[r2SCAN] LuAuAl intermetallic [P31m]: average DOS within approximately ±0.4 eV of the Fermi level = 0.459 states/eV per atom
[HSE06] Ti₅MoCo₄ intermetallic [P4/mmm]: average DOS within approximately ±0.4 eV of the Fermi level = 0.677 states/eV per atom